Computed values

- Pt2IBr2Cl3 (Cc): DFT-r2SCAN mixing energy relative to PtI2Br and PtBrCl2 in the C2/c structure 0.604 meV atom⁻¹